Calculations on the reaction Mo(PhEt)2(g) + 16 H2O2(g) → Mo(s) + 16 CO2(g) + 26 H2(g) (PhEt: ethylbenzene) with optB88-vdW//rev-vdW-DF2 (remark: this method missed its lab check, putting depositions too far uphill) yield an electronic reaction energy ΔEr of -40.64 eV, a Gibbs free energy of reaction at 200 °C and 1 bar partial pressure of each gas of -59.69 eV, a Gibbs free energy of reaction at 300 °C and 1 bar partial pressure of each gas of -62.64 eV and a Gibbs free energy of reaction at 400 °C and 1 bar partial pressure of each gas of -65.62 eV.
Calculations on the reaction Ru(Me-amd)2(CO)2(g) + 10 N2O(g) → Ru(s) + 6 CO2(g) + 4 HCN(g) + 7 H2(g) + 10 N2(g) (Me-amd: N,N'-dimethylacetamidinate) with r²SCAN+rVV10//rev-vdW-DF2 (remark: this method missed its lab check, putting depositions too far uphill) yield an electronic reaction energy ΔEr of -15.61 eV, a Gibbs free energy of reaction at 200 °C and 1 bar partial pressure of each gas of -28.18 eV, a Gibbs free energy of reaction at 300 °C and 1 bar partial pressure of each gas of -30.35 eV and a Gibbs free energy of reaction at 400 °C and 1 bar partial pressure of each gas of -32.55 eV.
Calculations on the reaction Rh(cod)Cp(g) + 13 NH3(g) → Rh(s) + 13 HCN(g) + 43/2 H2(g) (cod: 1,5-cyclooctadiene) with rev-vdW-DF2 (remark: this method missed its lab check, putting depositions too far uphill) yield an electronic reaction energy ΔEr of 27.81 eV, a Gibbs free energy of reaction at 200 °C and 1 bar partial pressure of each gas of 9.46 eV, a Gibbs free energy of reaction at 300 °C and 1 bar partial pressure of each gas of 6.68 eV and a Gibbs free energy of reaction at 400 °C and 1 bar partial pressure of each gas of 3.83 eV.
With rev-vdW-DF2, we obtain for the reaction 4/3 Al(N(CH3)2)3(g) + 1/2 [RhCl(CO)2]2(g) → RhAl(s) + 1/3 AlCl3(g) + 4 CH3NCH2(g) + 2 CO(g) + 2 H2(g) (remark: this method missed its lab check, putting depositions too far uphill) an electronic reaction energy ΔEr of 4.25 eV, a Gibbs free energy of reaction at 200 °C and 1 bar partial pressure of each gas of -1.14 eV, a Gibbs free energy of reaction at 300 °C and 1 bar partial pressure of each gas of -2.09 eV and a Gibbs free energy of reaction at 400 °C and 1 bar partial pressure of each gas of -3.04 eV.
With optB88-vdW//rev-vdW-DF2, we obtain for the reaction Ti(N(CH3)2)4(g) + 4 SiHCl3(g) → TiSi2(s) + 2 SiCl4(g) + 4 CH3NCH2(g) + 2 H2(g) + 4 HCl(g) (remark: this method missed its lab check, putting depositions too far uphill) an electronic reaction energy ΔEr of 8.51 eV, a Gibbs free energy of reaction at 200 °C and 1 bar partial pressure of each gas of 3.39 eV, a Gibbs free energy of reaction at 300 °C and 1 bar partial pressure of each gas of 2.47 eV and a Gibbs free energy of reaction at 400 °C and 1 bar partial pressure of each gas of 1.56 eV.
With optB88-vdW//rev-vdW-DF2, we obtain for the reaction IrH(PF3)4(g) + 1/2 Si2H6(g) → IrSi(s) + 4 PF3(g) + 2 H2(g) (remark: this method missed its lab check, putting depositions too far uphill) an electronic reaction energy ΔEr of 0.52 eV, a Gibbs free energy of reaction at 200 °C and 1 bar partial pressure of each gas of -2.88 eV, a Gibbs free energy of reaction at 300 °C and 1 bar partial pressure of each gas of -3.51 eV and a Gibbs free energy of reaction at 400 °C and 1 bar partial pressure of each gas of -4.14 eV.
With RPBE//rev-vdW-DF2, we obtain for the net reaction IrH(PF3)4 + 1/4 CH3CH2OH → Ir + 4 PF3 + 1/2 CH4 + 1/4 H2O (solid Ir, all other species gaseous) (remark: this method missed its lab check, putting depositions too far uphill) an electronic reaction energy ΔEr of 1.24 eV, a Gibbs free energy of reaction at 200 °C and 1 bar partial pressure of each gas of -1.61 eV, a Gibbs free energy of reaction at 300 °C and 1 bar partial pressure of each gas of -2.16 eV and a Gibbs free energy of reaction at 400 °C and 1 bar partial pressure of each gas of -2.69 eV.
With RPBE//rev-vdW-DF2, we obtain for the reaction Co(acac)3(g) + 2 SiH4(g) → CoSi2(s) + 6 C2H4(g) + 3 CO2(g) + 5/2 H2(g) (acac: acetylacetonate) (remark: this method missed its lab check, putting depositions too far uphill) an electronic reaction energy ΔEr of 0.21 eV, a Gibbs free energy of reaction at 200 °C and 1 bar partial pressure of each gas of -6.21 eV, a Gibbs free energy of reaction at 300 °C and 1 bar partial pressure of each gas of -7.46 eV and a Gibbs free energy of reaction at 400 °C and 1 bar partial pressure of each gas of -8.70 eV.
With rev-vdW-DF2, we obtain for the reaction Ni(dmap)2(g) + 2 SiH4(g) → NiSi2(s) + 2 CH3CHCHN(CH3)CH3(g) + 3 H2(g) + 2 H2O(g) (dmap: 1-dimethylamino-2-propoxide) (remark: this method missed its lab check, putting depositions too far uphill) an electronic reaction energy ΔEr of -1.26 eV, a Gibbs free energy of reaction at 200 °C and 1 bar partial pressure of each gas of -4.43 eV, a Gibbs free energy of reaction at 300 °C and 1 bar partial pressure of each gas of -5.07 eV and a Gibbs free energy of reaction at 400 °C and 1 bar partial pressure of each gas of -5.70 eV.
Calculations on the reaction 57/4 Mo3Si(s) + MoH2Cp2(g) → 19/4 Mo5Si3(s) + 10 Mo2C(s) + 6 H2(g) with rev-vdW-DF2 (remark: this method missed its lab check, putting depositions too far uphill) yield an electronic reaction energy ΔEr of -3.91 eV, a Gibbs free energy of reaction at 200 °C and 1 bar partial pressure of each gas of -8.16 eV, a Gibbs free energy of reaction at 300 °C and 1 bar partial pressure of each gas of -8.78 eV and a Gibbs free energy of reaction at 400 °C and 1 bar partial pressure of each gas of -9.41 eV.
Calculations on the reaction 3 Ir(acac)3(g) + 10 SiH2I2(g) → Ir3Si5(s) + 5 SiI4(g) + 9/2 CH3CHCH2(g) + 9 CH2CO(g) + 9/2 C2H4(g) + 9/2 CO2(g) + 10 H2(g) (acac: acetylacetonate) with rev-vdW-DF2 (remark: this method missed its lab check, putting depositions too far uphill) yield an electronic reaction energy ΔEr of 9.40 eV, a Gibbs free energy of reaction at 200 °C and 1 bar partial pressure of each gas of -9.96 eV, a Gibbs free energy of reaction at 300 °C and 1 bar partial pressure of each gas of -13.54 eV and a Gibbs free energy of reaction at 400 °C and 1 bar partial pressure of each gas of -17.11 eV.
Calculations on the reaction 6 Mo(s) + AlH3(N(CH3)3)(g) → 3 Mo2C(s) + AlN(s) + 6 H2(g) with RPBE//rev-vdW-DF2 (remark: this method missed its lab check, putting depositions too far uphill) yield an electronic reaction energy ΔEr of -2.32 eV, a Gibbs free energy of reaction at 200 °C and 1 bar partial pressure of each gas of -6.00 eV, a Gibbs free energy of reaction at 300 °C and 1 bar partial pressure of each gas of -6.54 eV and a Gibbs free energy of reaction at 400 °C and 1 bar partial pressure of each gas of -7.11 eV.